DFT results

## KH2N (space group P21/m)
r2SCAN results
K-site bond length averaged over the 9 nearest neighbours: 2.826 Å